First-principles data

PBEsol at r²SCAN's lattice run on diamond cubic elemental silicon [Fd-3m, No. 227], In–O complex (In_{Si}–O_{i}), charge 0, Cs symmetry, local vibrational mode: the highest of 2, an asymmetric Si-O-Si stretch finished: harmonic vibrational frequency (64-site supercell, single k-point) = 1002 cm⁻¹